At the AMSET without the carriers' screening of phonons (r2SCAN's bands fitted to HSE06's, with spin-orbit coupling) level, Zn2TeS (space group R3m, No. 160) shows a relative contribution of polar optical phonons to electron scattering in the pure crystal at 900 K of 95 %, an n-type power factor anisotropy at 900 K (AMSET, best-axis peak over worst-axis value at the same doping) of 1.2, an AMSET-calculated best-axis power factor (PF) at 900 K, maximized over electron concentration of 5.8 μW/(cm K²), a σ (AMSET, ne = 10¹⁹ cm⁻³, T = 900 K) of 78 S/cm and an electron mobility at n = 10¹⁹ cm⁻³ and 900 K (AMSET) of 48 cm² V⁻¹ s⁻¹. At the AMSET without the carriers' screening of phonons (r2SCAN's bands fitted to HSE06's, with spin-orbit coupling) level, BiAl2Se4 (space group P4/nnc) shows a relative contribution of polar optical phonons to electron scattering in the pure crystal at 900 K of 97 %, an n-type power factor anisotropy at 900 K (AMSET, best-axis peak over worst-axis value at the same doping) of 1.3, an AMSET-calculated best-axis power factor (PF) at 900 K, maximized over electron concentration of 1.2 μW/(cm K²), a σ (AMSET, ne = 10¹⁹ cm⁻³, T = 900 K) of 1 S/cm and an electron mobility at n = 10¹⁹ cm⁻³ and 900 K (AMSET) of 1 cm² V⁻¹ s⁻¹. According to AMSET without the carriers' screening of phonons (r2SCAN's bands fitted to HSE06's, with spin-orbit coupling), SrV2O6 (space group Pbcn) has a relative contribution of polar optical phonons to electron scattering in the pure crystal at 900 K of 98 %, an n-type power factor anisotropy at 900 K (AMSET, best-axis peak over worst-axis value at the same doping) of 37.7, an AMSET-calculated best-axis power factor (PF) at 900 K, maximized over electron concentration of 4.5 μW/(cm K²), a σ (AMSET, ne = 10¹⁹ cm⁻³, T = 900 K) of 1 S/cm and an electron mobility at n = 10¹⁹ cm⁻³ and 900 K (AMSET) of 0.0 cm² V⁻¹ s⁻¹.